DFT results

A (10-10) film of Rb2AgRhCl6 (about 12 Å thick (on the ordered crystal's own axes)) was studied in HISS, where its theoretical lowest direct bandgap equals 3.767 eV.